According to r2SCAN meta-GGA, monoclinic IrRhLa2O6 (space group C2/m, monoclinic) (temperature: 300) has a r2SCAN-BTE phonon thermal conductivity at 300 K, maximised over all directions of 26.66 W/mK, an isotopically pure average lattice thermal conductivity at 300 K (r2SCAN, BTE) of 18.18 W/mK, a r2SCAN BTE 4ph share of heat-carrying phonon scattering at T = 300 K of 4.1 %, a Λ at κ_cum/κL = 0.5 (r2SCAN phonon BTE, 300 K) of 44.0 nm, a phononic thermal conductivity κph parallel to the crystallographic a axis at 300 K from the BTE at the r2SCAN level of 12.32 W/mK and a lattice thermal conductivity along the b axis at 300 K (BTE, r2SCAN) of 26.66 W/mK.

According to r2SCAN meta-GGA, rhombohedral Ga4ZnON4 (space group R3m, rhombohedral) (temperature: 300, grain: 20) has a r2SCAN-BTE phonon thermal conductivity at 300 K, maximised over all directions of 74.01 W/mK, an isotopically pure average lattice thermal conductivity at 300 K (r2SCAN, BTE) of 72.17 W/mK, a r2SCAN BTE 4ph share of heat-carrying phonon scattering at T = 300 K of 6.0 %, a Λ at κ_cum/κL = 0.5 (r2SCAN phonon BTE, 300 K) of 124.7 nm, a phononic thermal conductivity κph parallel to the crystallographic a axis at 300 K from the BTE at the r2SCAN level of 74.01 W/mK and a lattice thermal conductivity along the b axis at 300 K (BTE, r2SCAN) of 74.01 W/mK.

According to r2SCAN meta-GGA, Al5La3O12 garnet has a r2SCAN-BTE phonon thermal conductivity at 300 K, maximised over all directions of 7.77 W/mK.

At the r2SCAN meta-GGA level, rhombohedral Nb2Au3Cu3Se8 (space group R3m, rhombohedral) (temperature: 300) shows a r2SCAN-BTE phonon thermal conductivity at 300 K, maximised over all directions of 0.60 W/mK, an isotopically pure average lattice thermal conductivity at 300 K (r2SCAN, BTE) of 0.54 W/mK, a r2SCAN BTE 4ph share of heat-carrying phonon scattering at T = 300 K of 34.2 %, a Λ at κ_cum/κL = 0.5 (r2SCAN phonon BTE, 300 K) of 13.4 nm, a phononic thermal conductivity κph parallel to the crystallographic a axis at 300 K from the BTE at the r2SCAN level of 0.50 W/mK and a lattice thermal conductivity along the b axis at 300 K (BTE, r2SCAN) of 0.50 W/mK.

According to r2SCAN meta-GGA, monoclinic VCsN2 (space group C2/c, monoclinic) has a r2SCAN-BTE phonon thermal conductivity at 300 K, maximised over all directions of 30.29 W/mK.

At the r2SCAN meta-GGA level, β-germanium nitride (space group P63/m, hexagonal) (temperature: 300) shows a r2SCAN-BTE phonon thermal conductivity at 300 K, maximised over all directions of 103.30 W/mK, an isotopically pure average lattice thermal conductivity at 300 K (r2SCAN, BTE) of 68.47 W/mK, a r2SCAN BTE 4ph share of heat-carrying phonon scattering at T = 300 K of 5.9 %, a Λ at κ_cum/κL = 0.5 (r2SCAN phonon BTE, 300 K) of 85.6 nm, a phononic thermal conductivity κph parallel to the crystallographic a axis at 300 K from the BTE at the r2SCAN level of 37.03 W/mK and a lattice thermal conductivity along the b axis at 300 K (BTE, r2SCAN) of 37.03 W/mK.

When HfO2 (phase not stated) is measured, the thermal conductivity is 1.73 W/(m K) (ceramic). At the r2SCAN meta-GGA level, anatase hafnium oxide (space group I41/amd, tetragonal) (temperature: 300) shows a r2SCAN-BTE phonon thermal conductivity at 300 K, maximised over all directions of 20.04 W/mK, an isotopically pure average lattice thermal conductivity at 300 K (r2SCAN, BTE) of 16.69 W/mK, a r2SCAN BTE 4ph share of heat-carrying phonon scattering at T = 300 K of 8.5 %, a Λ at κ_cum/κL = 0.5 (r2SCAN phonon BTE, 300 K) of 39.6 nm, a phononic thermal conductivity κph parallel to the crystallographic a axis at 300 K from the BTE at the r2SCAN level of 20.04 W/mK and a lattice thermal conductivity along the b axis at 300 K (BTE, r2SCAN) of 20.04 W/mK.

According to r²SCAN+rVV10, monoclinic SnGa2ZnP4 (space group Pc, monoclinic) has a r2SCAN-BTE phonon thermal conductivity at 300 K, maximised over all directions of 51.07 W/mK.